[a dielectric-dependent hybrid with spin–orbit coupling] β-Al0.25In0.25Ga1.5O3/β-Ga2O3 on β-Ga2O3(010) (remark: this method failed a lab check: barrier for holes): valence band step from the second layer to the first layer = 0.0284 eV
[r2SCAN] Au₃Pt/HfO₂ stack (remark: a learned potential made the glass): work function of the metal surface exposed by separating the interface = 5.39 eV, unrelaxed work of separation = 0.667 J/m^2
[r2SCAN+rVV10] TaN(101̄1) (P6̄2m)/cubic BN(110) stack: closest atomic contact across the interface = 1.54 Å, interfacial dipole = -1.31 eV
[r2SCAN+rVV10] Fm-3m Al(110) on R-3 Zn2SiO4(21-31): closest atomic contact across the interface = 1.75 Å, interfacial dipole = -0.131 eV
[r2SCAN+rVV10 with HSE06 band edges] Fm-3m NaCl(100) on Pm-3m KMgH3(110), fit 2: valence band step from the substrate to the film = -1.91 eV, conduction band step from the substrate to the film = 1.16 eV
[r2SCAN+rVV10] I4/mmm MoSi2(101) on C2/m AlNbO4(001): closest atomic contact across the interface = 1.76 Å, interfacial dipole = 1.34 eV
[r2SCAN+rVV10 with HSE06 band edges] NaCl(110) contacted by SrHg(110), fit 3 (remark: this method failed a lab check: a barrier's change between two metals on one substrate): electron Schottky barrier = 0.960 eV, hole Schottky barrier = 5.73 eV
[r2SCAN+rVV10] BaF₂(111)/SrMg₂As₂(0001) stack: work of interfacial separation = 1.23 J/m^2, closest atomic contact across the interface = 1.98 Å, interfacial dipole = -1.49 eV
[r2SCAN+rVV10] ZnO(101̄0)/HgCdO₂(111̄) stack, fit 2: work of interfacial separation = 0.921 J/m^2, closest atomic contact across the interface = 2.01 Å, interfacial dipole = 0.128 eV
[r2SCAN+rVV10] ScAs(100)/ZnO(112̄0) stack: closest atomic contact across the interface = 2.08 Å, interfacial dipole = -0.232 eV
[r2SCAN+rVV10 with HSE06 band edges] 1L MoS₂ supported on TiS₂ (remark: this method failed a lab check: a barrier's change between two contacts, against spectra): electron Schottky barrier = 1.59 eV, hole Schottky barrier = 0.487 eV
[G₀W₀@r2SCAN] calcium zirconium oxide CaZrO₃ in R3̄, start: r²SCAN: minimum direct band gap Eg (G0W0 on r2SCAN) = 7.36 eV, difference between the direct and fundamental band gaps (G0W0 from r2SCAN) = 0.02 eV